Calculated properties

Formula, Symmetry, Theory, Calculated smallest direct gap [eV]
trigonal Pb₄Cd₂Se₅Te, "P3̄m1, #164", DSH, 0.761